First-principles data

HSE06 predicts that CdScKF6 (P312) has a ΔHf of -3.29 eV/atom. PBEsol predicts that double perovskite NbScBa2O6 has a ΔHf of -3.23 eV/atom. PBEsol+SOC gives CaMgSi (P63mc) (remark: doubtful: it includes the strain energy of another functional's geometry) a ΔHf of -0.40 eV/atom. PET-OMat-S (machine-learned potential) gives CdAu2Sn (Fm-3m) a ΔHf of -0.10 eV/atom.